Q: What does r²SCAN with spin–orbit coupling give for PtCs2I2Cl4 (space group I4/mmm)?
A: The hole-band spin splitting is 0.00 meV, the valence-band linear Rashba/Dresselhaus spin-splitting coefficient is 0.00 eV Å, the conduction band spin-splitting energy is 0.00 meV and the CB spin-splitting coefficient α is 0.00 eV Å.

Task: estimate the r²SCAN+U shifted to the HSE06 gap result for VCaF4 (space group I4_1md).
Answer: refractive index extrapolated to infinite wavelength 1.48, high-frequency relative permittivity 2.19, optical constant n at 589 nm 1.49, birefringence in the long-wavelength limit 0.022, birefringence value (Δn) at λ = 589 nm 0.022 and Abbe coefficient 68

Task: estimate the r²SCAN result for PaMgRa2O6 (space group Fm-3m).
Answer: μ_0M_s 0.074 T and spin polarisation P(EF) -100 %

Task: estimate the r²SCAN+rVV10 result for Cs2HgU2Te6 (space group C2/m).
Answer: volume 43.1 Å³/atom

Q: What does r²SCAN give for GaAg2BaS4 (space group I222)?
A: The ratio of absorption cross-section to particle volume for a small sphere suspended in water at wavelengths of 400 to 700 nm is 4.5 μm²/μm³ and the ratio of absorption cross-section to particle volume for a small sphere suspended in water at wavelengths of 700 to 1350 nm is 8.9 μm²/μm³.

Q: What does r²SCAN give for In2Au2Y (space group Pmmn)?
A: The electric field gradient (EFG) Vzz at yttrium nuclei is -3.46 ×10²¹ V/m² and the EFG asymmetry parameter η at the Y site is 0.72.

Task: estimate the r²SCAN+rVV10 result for HgAsF7 (space group P2_1/c).
Answer: effective electron mass in the c direction 0.42 m0, electron effective mass perpendicular to the bc plane 0.76 m0 and electron effective mass along b 0.82 m0

Task: estimate the r²SCAN shifted to the HSE06 gap result for Ca6N3I2Cl (space group P-3m1).
Answer: ordinary-ray index of refraction at a wavelength of 589 nm 2.25 and refractive index along the c axis at 589 nm 2.30

Task: estimate the r²SCAN result for Ir2LaCa3 (space group C2/m).
Answer: DOS at EF 0.52 per eV per atom

Task: estimate the r²SCAN result for Al11RhCa (space group C2/m).
Answer: shortest Al–Al bond length 2.59 Å, shortest Rh–Al bond length 2.59 Å and shortest Ca–Al bond length 3.26 Å

Task: estimate the r²SCAN+rVV10 result for AuPt3Ba8 (space group R-3m).
Answer: volume 45.4 Å³/atom

Q: What does r²SCAN give for RhNi5Cr2 (space group Immm)?
A: The plasma energy ħω_p is 4.84 eV, the vF,rms is 2.92 ×10⁵ m/s, the ρ0 × λ is 6.93 ×10⁻¹⁶ Ω m², the ħω_p,min is 4.69 eV, the max. plasma freq. is 4.93 eV and the ρ0λ along the best axis is 6.57 ×10⁻¹⁶ Ω m².